Calculated properties

| compound | space group | system | functional | remark | result |
|---|---|---|---|---|---|
| Co2PtPdNi4 | Pmm2 | - | DFT-LDA | - | N(E) within ~0.2 eV of E_F 1.536 states/eV per atom; degree of spin polarisation around E_F -74.95 %; maximum site-projected spin moment 1.767 μB |
| Cd4Sb2S | I4/mmm | cell parameters taken from Ca4Sb2S | r2SCAN+SOC | - | N(E) within ~0.2 eV of E_F 0.446 states/eV per atom |
| NbSn2S5Se | P3m1 | -1.5% [11-20] uniaxial strain | r2SCAN+rVV10 | - | N(E) within ~0.2 eV of E_F 0.255 states/eV per atom; strain energy 2.159 meV atom⁻¹; applied uniaxial stress (σ > 0 for tension) -2.052 GPa |
| MnCoCd2 | P4/mmm | - | r2SCAN meta-GGA | - | N(E) within ~0.2 eV of E_F 0.345 states/eV per atom; Fermi-surface average of v_F 7.255 10⁵ m/s; degree of spin polarisation around E_F -14.68 %; maximum site-projected spin moment 4.087 μB; element-resolved orbital moment for the most magnetic element 0.000 μB |
| Nb5Ag3 | Cmm2 | - | r2SCAN meta-GGA | - | N(E) within ~0.2 eV of E_F 0.784 states/eV per atom |
| ZrCo2Sb2 | P-3m1 | - | revTPSS | - | N(E) within ~0.2 eV of E_F 0.760 states/eV per atom |
| VNi6Si | P4/mmm | +1.6% [100] uniaxial strain | AM05 | - | N(E) within ~0.2 eV of E_F 0.766 states/eV per atom |
| NbWAl2Rh2 | Imm2 | cell parameters taken from NbWRu2Rh2 | HSE06 hybrid DFT | - | N(E) within ~0.2 eV of E_F 0.663 states/eV per atom |
| MoRu | Pm-3m | - | HSE06 hybrid DFT | - | N(E) within ~0.2 eV of E_F 0.817 states/eV per atom; degree of spin polarisation around E_F 40.44 %; maximum site-projected spin moment 0.810 μB |
| cubic perovskite barium nickelate | Pm-3m | cell parameters taken from SrNiO3 | r2SCAN+rVV10 | - | N(E) within ~0.2 eV of E_F 0.812 states/eV per atom; maximum site-projected spin moment 0.904 μB |
| SmAgO3 | Pm-3m | - | DFT (PBEsol) | - | N(E) within ~0.2 eV of E_F 1.706 states/eV per atom; degree of spin polarisation around E_F 91.29 %; maximum site-projected spin moment 5.253 μB |
| Na2Hg2CaBi2 | R-3m | +2% (0001) biaxial strain | r2SCAN meta-GGA | - | N(E) within ~0.2 eV of E_F 0.314 states/eV per atom; mean in-plane stress (negative in compression) 1.320 GPa |
| Sc2Au | I4/mmm | - | HSE06 hybrid DFT | - | N(E) within ~0.2 eV of E_F 0.786 states/eV per atom; Fermi-surface average of v_F 6.034 10⁵ m/s |
| NiCo6In | P4/mmm | - | r2SCAN meta-GGA | - | N(E) within ~0.2 eV of E_F 0.754 states/eV per atom; degree of spin polarisation around E_F -60.35 %; maximum site-projected spin moment 2.014 μB; element-resolved orbital moment for the most magnetic element 0.078 μB |
| AuCu8 | I4/mmm | - | r2SCAN meta-GGA | - | N(E) within ~0.2 eV of E_F 0.284 states/eV per atom; G_Hill 52.84 GPa; Young's modulus (Voigt–Reuss–Hill average) 143.0 GPa; single-crystal elastic constant C11 253.4 GPa; single-crystal elastic constant C12 94.49 GPa; single-crystal elastic constant C13 141.0 GPa |
| Ti2Te3 | R-3 | +3% biaxial (10-10) strain at constant perpendicular cell length | DFT (PBEsol) | - | N(E) within ~0.2 eV of E_F 0.763 states/eV per atom; strain energy 18.25 meV atom⁻¹; mean in-plane stress (negative in compression) 3.718 GPa |
| NbV2Si | Ama2 | +1% (100) biaxial strain | HSE06 hybrid DFT | - | N(E) within ~0.2 eV of E_F 0.826 states/eV per atom; strain energy 3.531 meV atom⁻¹; mean in-plane stress (negative in compression) 3.761 GPa |
| MnFe3Co3Pt | Pmm2 | +2.4% biaxial strain in the (010) plane | r2SCAN meta-GGA | - | N(E) within ~0.2 eV of E_F 0.586 states/eV per atom; degree of spin polarisation around E_F -54.51 %; maximum site-projected spin moment 3.471 μB; strain energy 15.50 meV atom⁻¹; mean in-plane stress (negative in compression) 7.610 GPa |
| TaTcIrAl | P42/mmc | - | HSE06 hybrid DFT | - | N(E) within ~0.2 eV of E_F 0.057 states/eV per atom |
| ZrW2NbC4 | C2/m | +0.8% (001) biaxial strain | r2SCAN meta-GGA | - | N(E) within ~0.2 eV of E_F 0.257 states/eV per atom; strain energy 3.058 meV atom⁻¹; mean in-plane stress (negative in compression) 5.443 GPa |
| SnGeTe3 | P-31m | - | r2SCAN+rVV10 | - | N(E) within ~0.2 eV of E_F 0.369 states/eV per atom; G_Hill 11.18 GPa; Young's modulus (Voigt–Reuss–Hill average) 29.45 GPa; single-crystal elastic constant C11 58.50 GPa; single-crystal elastic constant C12 24.44 GPa; single-crystal elastic constant C13 16.50 GPa |
| ditantalum nitride | P-31m | - | DFT (PBEsol) | - | N(E) within ~0.2 eV of E_F 0.349 states/eV per atom |
| Ni2Se3 | R-3 | -1% (0001) biaxial strain | DFT (PBEsol) | - | N(E) within ~0.2 eV of E_F 0.570 states/eV per atom; strain energy 1.981 meV atom⁻¹; mean in-plane stress (negative in compression) -1.778 GPa |
| HfMn2Zn3 | P4/mmm | - | DFT-LDA | not the ground state | N(E) within ~0.2 eV of E_F 0.625 states/eV per atom; degree of spin polarisation around E_F -9.12 %; maximum site-projected spin moment 2.708 μB |